First-principles data

* HgO₂Sr in R-3m: AFQMC on cohesion (with the RPA's size correction) cohesive energy by AFQMC 3.78 eV per atom, share of the cohesive energy that comes from correlation 47.3 %
* Mg₂SSe in R-3m: AFQMC on cohesion (with the RPA's size correction) cohesive energy by AFQMC 3.81 eV per atom, share of the cohesive energy that comes from correlation 33 %
* MgBe2N2 in P-3m1: AFQMC on cohesion (with the RPA's size correction) cohesive energy by AFQMC 4.895 eV per atom, share of the cohesive energy that comes from correlation 33 %
* Be₂N₂Sr in I4/mcm: AFQMC on cohesion (with the RPA's size correction) cohesive energy by AFQMC 4.91 eV per atom, share of the cohesive energy that comes from correlation 34 %
* BeN₄Si₂Zn in Pc: AFQMC on cohesion (with the RPA's size correction) cohesive energy by AFQMC 5.40 eV per atom, share of the cohesive energy that comes from correlation 37 %
* AlAsSZn in R3m: AFQMC on cohesion (with the RPA's size correction) cohesive energy by AFQMC 3.559 eV per atom, share of the cohesive energy that comes from correlation 39 %
* K4ZnP2 in R-3m: AFQMC on cohesion (with the RPA's size correction) cohesive energy by AFQMC 2.14 eV per atom, share of the cohesive energy that comes from correlation 51 %
* Mg₂N₂Sr in P-3m1: AFQMC on cohesion (with the RPA's size correction) cohesive energy by AFQMC 3.77 eV per atom, share of the cohesive energy that comes from correlation 48 %
* Al₂SeTe₂ in Imm2: AFQMC on cohesion (with the RPA's size correction) cohesive energy by AFQMC 3.626 eV per atom, share of the cohesive energy that comes from correlation 40 %
* BK₂LiO₃ in C2: AFQMC on cohesion (with the RPA's size correction) cohesive energy by AFQMC 4.78 eV per atom, share of the cohesive energy that comes from correlation 32 %
* InAsO₄ (indium arsenate) in I4₁/a: AFQMC on cohesion (with the RPA's size correction) cohesive energy by AFQMC 4.41 eV per atom, share of the cohesive energy that comes from correlation 50.5 %
* OSr₂Te in P4/nmm: AFQMC on cohesion (with the RPA's size correction) cohesive energy by AFQMC 4.59 eV per atom, share of the cohesive energy that comes from correlation 33 %
* BBaNaO₃ in C2/m: AFQMC on cohesion (with the RPA's size correction) cohesive energy by AFQMC 5.64 eV per atom, share of the cohesive energy that comes from correlation 30 %
* Be2TeSe in I-42d: AFQMC on cohesion (with the RPA's size correction) cohesive energy by AFQMC 3.76 eV per atom, share of the cohesive energy that comes from correlation 32.2 %
* cubic aluminum phosphide: AFQMC on cohesion (with the RPA's size correction) cohesive energy by AFQMC 4.32 eV per atom, share of the cohesive energy that comes from correlation 38 %; vs experimental value: cohesive energy 4.21 eV per atom (zincblende)
* CaAg2GeSe4 in P-42m: AFQMC on cohesion (with the RPA's size correction) cohesive energy by AFQMC 3.388 eV per atom, share of the cohesive energy that comes from correlation 43 %
* AlN₇O₂Si₅Sr in P1: AFQMC on cohesion (with the RPA's size correction) cohesive energy by AFQMC 6.02 eV per atom, share of the cohesive energy that comes from correlation 34 %
* GeLi₂S₄Zn in I-42m: AFQMC on cohesion (with the RPA's size correction) cohesive energy by AFQMC 3.65 eV per atom, share of the cohesive energy that comes from correlation 36 %
* CuCd2GaSe4 in I-42m: AFQMC on cohesion (with the RPA's size correction) cohesive energy by AFQMC 3.069 eV per atom, share of the cohesive energy that comes from correlation 43 %
* chalcopyrite silver aluminum telluride: AFQMC on cohesion (with the RPA's size correction) cohesive energy by AFQMC 3.257 eV per atom, share of the cohesive energy that comes from correlation 45 %
* Au₂MgS₄Sn in P-42m: AFQMC on cohesion (with the RPA's size correction) cohesive energy by AFQMC 3.48 eV per atom, share of the cohesive energy that comes from correlation 47 %
* GeKNO in Pca2₁: AFQMC on cohesion (with the RPA's size correction) cohesive energy by AFQMC 4.312 eV per atom, share of the cohesive energy that comes from correlation 45 %
* Al₂SSi in I-42d: AFQMC on cohesion (with the RPA's size correction) cohesive energy by AFQMC 4.20 eV per atom, share of the cohesive energy that comes from correlation 36 %
* lacroixite (AlFNaO₄P): AFQMC on cohesion (with the RPA's size correction) cohesive energy by AFQMC 5.47 eV per atom, share of the cohesive energy that comes from correlation 32 %
* Bi₂O₃ (bismuth oxide) in P-3m1: AFQMC on cohesion (with the RPA's size correction) cohesive energy by AFQMC 3.88 eV per atom, share of the cohesive energy that comes from correlation 75 %; vs experimental value: Bi2O3 (monoclinic, P21/c): cohesive energy 3.573 eV per atom (0 K)
* MgB₂O₄ (magnesium metaborate) in C2/c: AFQMC on cohesion (with the RPA's size correction) cohesive energy by AFQMC 6.31 eV per atom, share of the cohesive energy that comes from correlation 28 %
* AsCdP in I2₁2₁2₁: AFQMC on cohesion (with the RPA's size correction) cohesive energy by AFQMC 2.60 eV per atom, share of the cohesive energy that comes from correlation 65.4 %
* AlCuTe₄Zn₂ in I-42m: AFQMC on cohesion (with the RPA's size correction) cohesive energy by AFQMC 2.96 eV per atom, share of the cohesive energy that comes from correlation 46 %
* CaZn2P2 in P-3m1: AFQMC on cohesion (with the RPA's size correction) cohesive energy by AFQMC 3.05 eV per atom, share of the cohesive energy that comes from correlation 45 %
* MgO₄Te in P2/c: AFQMC on cohesion (with the RPA's size correction) cohesive energy by AFQMC 4.277 eV per atom, share of the cohesive energy that comes from correlation 51 %
* Ag₂AlBO₄ in I-4: AFQMC on cohesion (with the RPA's size correction) cohesive energy by AFQMC 5.185 eV per atom, share of the cohesive energy that comes from correlation 35 %
* Be₂MgSe₃ in Cc: AFQMC on cohesion (with the RPA's size correction) cohesive energy by AFQMC 3.88 eV per atom, share of the cohesive energy that comes from correlation 30 %